- Mn<sub>6</sub>RuSn in #225: r²SCAN ΔE<sub>f</sub> -0.02 eV atom⁻¹
- BiGeSe4 in P-1: r²SCAN+rVV10 ΔE<sub>f</sub> -0.23 eV atom⁻¹
- Ti2W3C3 in R-3m: r²SCAN ΔE<sub>f</sub> -0.43 eV atom⁻¹
- Zn<sub>3</sub>MnVN<sub>4</sub> in #157: r²SCAN ΔE<sub>f</sub> -0.38 eV atom⁻¹